magnesium metasilicate post-perovskite by GW (G0W0 from r2SCAN) -> calculated width of the largest electronic gap close to EF 7.872 eV, calculated E_gap (HOMO-LUMO) 7.872 eV; vs experimental value: MgSiO3 (enstatite, Pbca): band gap 8.8 eV (300 K, normal-incidence specular reflectance)
Ca₃RhCu(100) surface (Pmmn), 12.6 Å film by DFT (r2SCAN) -> mean nearest-neighbor separation 2.706 Å, vertical distance between the film's topmost and bottommost nuclei 10.58 Å, minimum nearest-neighbour distance 2.424 Å
TiCoGe₂ (P4/nmm), V(Ge)× (4-fold site), 32-atom cell by DFT (r2SCAN) -> electronic density of states near the Fermi level (within about 0.4 eV) 0.589 states/eV per atom
Ti6CN5 (P-3m1), P substituting for N (site 3 of 3), 1 in 20 by DFT (PBEsol) -> energy of substitution 4.01 eV
Mo₃W₃Si₂ (R32) by r2SCAN-L -> electronic density of states near the Fermi level (within about 0.4 eV) 0.465 states/eV per atom, formation energy referenced to the Pm3̄n phases of Mo₃Si and W₃Si -3.216 meV atom⁻¹
delta′-Ti2N (I41/amd), (101) surface, 14.9 Å film by DFT (r2SCAN) -> mean nearest-neighbor separation 2.020 Å, vertical distance between the film's topmost and bottommost nuclei 13.63 Å, minimum nearest-neighbour distance 1.898 Å
NbAu₂Ag (P4/mmm) by PET-OMat-S (machine-learned potential) -> K0 134 GPa
PbCd₃Se₃S (Cm) by DFT (r2SCAN) -> volume 28.9 Å³ per atom
CaPdBi, (100) surface slab, about 11 Å thick (on the ordered crystal's own axes), with Sb for the outermost Bi by DFT (PBEsol) -> electronic density of states near the Fermi level (within about 0.2 eV) 0.417 states/eV per atom
platinum monoboride, (100) surface slab, about 8 Å thick, with Ni for the outermost Pt by DFT (PBEsol) -> calculated band gap 0.00 eV
Y2HfO5 (Cmcm), (001) surface, 10.8 Å film by vdW-DF-C09 (remark: doubtful: it includes the strain energy of another functional's geometry) -> surface energy γ 1.57 J/m^2
Y₂Au(001) surface (Pnma), 13.3 Å film by HISS -> calculated band gap 0.00 eV